## monoclinic C1 Ge1 O1 S1 Si1 (space group No. 9)
MACE-MPA-0 (machine-learned potential) results
atomic volume: 17 Å³/atom